Within r2SCAN+rVV10, fluorinated m-HfO<sub>2</sub>(-111) (18.3 F/nm²) with adsorbed SiF<sub>4</sub> (coverage 0.76 per nm², intact) (remark: the surface is metastable, as it has a lower form) is found to have a shortest F-Hf bond length between adsorbate and surface of 2.64 Å and a largest adsorption-induced change in Si-F bond length of 0.028 Å.